With r2SCAN, we obtain for Ti5Nb4Pt6B18 (0001) (P-6m2) a surface energy per unit area of 2.53 J m⁻².

With r²SCAN+rVV10, we obtain for K24Mg3AlI32 (Fm-3m) a magnetization M of 0.00 Bohr magnetons per atom.

Calculations on SrIrGa4 (101) (Pmma) with r2SCAN yield a surface energy per unit area of 1.07 J m⁻².

With the study of doping limits (r²SCAN+rVV10, against HSE06's band edges), we obtain for SnSe (Cmcm) an n-type doping limit below the conduction band minimum of 0.12 eV.

Calculations on Pd3PtAs8 (R-3) with r²SCAN+rVV10 yield a G of 76 GPa and an E-modulus of 192 GPa.

With r2SCAN, we obtain for K2Ge2SiO7 (P21) a K_0 of 63 GPa.

With r²SCAN+U, we obtain for Ni7OsO8 (Fmm2) a largest local moment of 1.65 μ_B, a spontaneous magnetization of 0.00 T, an unsigned degree of spin polarisation at E_F of 0.00 % and an energy by which FM order is favored over the best competing order of -61.8 meV per magnetic atom.

With r2SCAN, we obtain for Nb3Ni8Pd (I4/mmm) (element: Pd) a surface energy of the most stable facet and termination of 2.18 J m⁻², a Φ (lowest-energy face, lowest-energy termination) of 4.86 eV and a top-view Pd coverage of the most stable facet of 80 %.

Calculations on ThCN (20-1) (C2/m) with r2SCAN (remark: on (20−1), N next to Th, H to N and Th) yield a r2SCAN activation energy for dissociation of adsorbed NH3 of 0.70 eV and a NH3 dissociation TS energy (r2SCAN) of -0.06 eV.

Calculations on SnTa4O11 (P2/c) with r2SCAN yield a G of 75 GPa and an E-modulus of 188 GPa.

With r2SCAN, we obtain for Na14Tl (P42/mnm) a formation energy of -0.02 eV per atom.

With r²SCAN+rVV10, we obtain for Mg3ZnIn8S16 (P-4m2) a formation energy of -1.00 eV per atom.

Calculations on Li2BiSbSe4 (R-3m) with r²SCAN+rVV10 yield a D_calc of 5.88 g/cc, a signed distance to the hull of all other phases (positive above) of 7 meV/atom and an E_coh per atom of 3.19 eV per atom.

With r²SCAN+U, we obtain for CaCu3Ti4O12 (Im-3) a magnetization M of 0.00 Bohr magnetons per atom.

With the study of a defect (r²SCAN+rVV10, against HSE06's band edges, with one trapped carrier's self-interaction removed), we obtain for Ge on the Sb site (Ge_{Sb}) in SbO2F (P21/c) an E_f(defect) at E_F = (E_V + E_C)/2 for the most favorable chemical potentials of 2.34 eV.

With r2SCAN, we obtain for thortveitite-type In2Si2O7 (20-1) a surface energy per unit area of 1.25 J m⁻².

Calculations on Cd6Zr7Tc(BO3)14 (12-32) (R-3) (on: cation) with r2SCAN yield a ΔE_ads(CO) at a metal/metalloid cation site of -2.12 eV, a ΔE_ads(H2O) at a metal/metalloid cation site of -0.60 eV and a CO adsorption energy minus H2O adsorption energy on a metal/metalloid cation of -1.51 eV.

With r2SCAN, we obtain for BiScTeO6 (P-31c) a magnetization M of 0.00 Bohr magnetons per atom.

Calculations on TaReO6 (P21) with r2SCAN yield a V/N of 13.5 Å3/atom.

With r2SCAN, we obtain for the (11-26) surface of Al5Rh3O12 (R3) (remark: may be polar) a surface energy per unit area of 2.08 J m⁻².

With PBEsol, we obtain for HfCd (001) (Cmcm) a work function φ of 4.18 eV.

Calculations on CaHf2ZrN4 (P21/m) with r2SCAN yield a magnetization M of 0.00 Bohr magnetons per atom.

Calculations on YFe11Ge (P4/nmm) with r2SCAN yield a formation energy of -0.11 eV per atom.

Calculations on Cm2MoO6 (P212121) with r²SCAN+U yield a formation energy of -2.95 eV per atom.

With r²SCAN+rVV10, we obtain for Sr3Ni4 (R-3m) a formation energy of 0.03 eV per atom.

As measured, InN (hexagonal, P63mc) has a density of 6.89 g/cm³. As measured, InN (wurtzite, P63mc) has a cohesive energy of 3.99 eV per atom. Calculations on InN (P63mc) with r2SCAN yield a D_calc of 6.85 g/cc, a signed distance to the hull of all other phases (positive above) of 9 meV/atom and an E_coh per atom of 3.68 eV per atom.

With r2SCAN, we obtain for TiV47Ga15BC16 (Pm) a G of 96 GPa and an E-modulus of 247 GPa.

Calculations on the (0001) surface of Pt2CuAg (R-3m) with learned potential, on a structure that it relaxed and DFT didn't yield an O adsorption energy from a machine-learned potential (geometry optimized with that potential, not DFT) of 1.81 eV, a MLIP adsorption energy of OH at the MLIP-relaxed geometry, without DFT relaxation of 0.83 eV and a machine-learning force field (MLFF) ΔE_ads(O) − ΔE_ads(OH) after MLFF relaxation with no DFT refinement of 0.98 eV.

With r²SCAN+rVV10, we obtain for BaPb3S4 (Pm-3m) a formation energy of -1.10 eV per atom.

Calculations on Ba9W7O27 (R-3m) with r2SCAN yield a V/N of 13.9 Å3/atom.

Calculations on ZnBe8(SeO5)(SeO4)8 (P1) with HSE06 yield a magnetization M of 0.00 Bohr magnetons per atom.

With r²SCAN+rVV10, we obtain for ZrGe8Si3Se24 (C2) a magnetization M of 0.00 Bohr magnetons per atom.